{"compound": "Ti3Pt4", "space_group": "I4/mmm, #139", "method": "HSE06", "lowest q = 0 optical phonon frequency ν_opt (minus sign if imaginary) [1/cm]": 66.04}
{"compound": "MgSnO3", "space_group": "Pnma", "method": "LDA", "remark": "doubtful: it includes the strain energy of another functional's geometry", "formation enthalpy [eV/atom]": -2.36}
{"compound": "InAl3N2As2", "space_group": "P3m1, #156", "method": "HISS", "lowest q = 0 optical phonon frequency ν_opt (minus sign if imaginary) [1/cm]": 55.95}
{"compound": "TaVAu10", "space_group": "Imm2", "method": "LDA", "remark": "not the ground state", "D(E) averaged from about 0.4 eV below to about 0.4 eV above E_F [states/eV per atom]": 0.578, "spin polarisation of the electronic states near the Fermi level [%]": 14.77, "largest local magnetic moment (spin contribution) [μ_B]": 1.107}
{"compound": "ZrTe2", "space_group": "R-3m, #166", "system": "biaxially strained by -1% in the (0001) plane", "method": "LDA", "remark": "without LO-TO splitting", "highest-frequency Γ mode without LO–TO splitting [1/cm]": 219}
{"compound": "NiPdZn10", "space_group": "C2/m, #12", "method": "r²SCAN", "remark": "without LO-TO splitting", "highest-frequency Γ mode without LO–TO splitting [1/cm]": 227}
{"compound": "MgCd2S3", "space_group": "P3m1", "system": "+1.2% biaxial strain in the (0001) plane", "method": "PET-OMAD-S (machine-learned potential)", "direction-averaged lattice contribution to the thermal conductivity at room temperature [W/(m K)]": 9.849, "κ_ph(300 K) perpendicular to the c axis [W/(m K)]": 11.33, "lattice thermal conductivity κ_L along c at room temperature [W/(m K)]": 6.884, "Tr(κ_L)/3 at room temperature with zero isotopic mass variance [W/(m K)]": 10.16}
{"compound": "CuInSe2", "space_group": "P3m1, #156", "method": "r²SCAN", "formation enthalpy [eV/atom]": -0.49, "measured": "CuInSe2 (I-42d): formation enthalpy -200 kJ/mol"}
{"compound": "SrPdPt2O6", "space_group": "Cmmm, #65", "method": "SevenNet-0 (machine-learned potential)", "formation enthalpy [eV/atom]": -1.04}
{"compound": "MgBi2O6", "space_group": "P42/mnm", "system": "+1% biaxial strain in the (001) plane", "method": "r²SCAN", "remark": "without LO-TO splitting", "highest-frequency Γ mode without LO–TO splitting [1/cm]": 660}
{"compound": "Ag2ZnGeTe4", "space_group": "I-42m", "method": "HISS", "remark": "doubtful", "calculated direct gap E_g,dir [eV]": 0.713}
{"compound": "ZrSnPtS6", "space_group": "P3m1, #156", "system": "shear strain of +1.5% between the [11-20] and [1-100] directions", "method": "HSE06+D3(BJ)", "remark": "without LO-TO splitting", "highest-frequency Γ mode without LO–TO splitting [1/cm]": 384}
{"compound": "RuCuAl2", "space_group": "Cmmm, #65", "method": "MACE-MPA-0 (machine-learned potential)", "bulk elastic modulus [GPa]": 170}
{"compound": "WSSe", "space_group": "C2/m, #12", "method": "rVV10", "formation enthalpy [eV/atom]": -0.42}
{"compound": "Mg2HfZr3In6", "space_group": "I4mm, #107", "method": "HSE06", "average volume per atom [A^3/atom]": 22.0}
{"compound": "InGa3P3As", "space_group": "P3m1, #156", "method": "r²SCAN", "calculated E_gap [eV]": 1.07}
{"compound": "AgAlO2", "space_group": "P6_3/mmc, #194", "system": "shear strain of +3.38% between the [11-20] and [0001] directions", "method": "DSH", "calculated direct gap E_g,dir [eV]": 4.614}
{"compound": "Sr4O3", "space_group": "P-43m, #215", "method": "AM05", "average volume per atom [A^3/atom]": 25.7}
{"compound": "Fr2Na3I2Cl3", "space_group": "Cm, #8", "method": "GGA-PBEsol", "mean interatomic distance between iodine and its 2 nearest neighbouring atoms [Å]": 3.066, "mean interatomic distance between chlorine and its 2 nearest neighbouring atoms [Å]": 2.754}
{"compound": "La4N2S3", "space_group": "C2/c, #15", "method": "HSE06", "calculated direct gap E_g,dir [eV]": 2.657}
{"compound": "V3Mo2", "space_group": "I4/mmm", "method": "r²SCAN", "ρλ figure of merit for c-axis transport [10⁻¹⁶ Ω m²]": 7.846}
{"compound": "LaBiAl2O6", "space_group": "R3", "method": "SG4", "lowest q = 0 optical phonon frequency ν_opt (minus sign if imaginary) [1/cm]": 85.79}
{"compound": "Sc3Ir2Cu", "space_group": "P4/mmm", "method": "PET-OMAD-S (machine-learned potential)", "average volume per atom [A^3/atom]": 16.4}
{"compound": "zinc-blende BeO", "system": "biaxially strained by -1% in the (110) plane", "method": "SevenNet-0 (machine-learned potential)", "energy relative to the unstrained structure [meV per atom]": 2.191, "mean in-plane stress σ_∥ (positive = tensile) [GPa]": -5.079}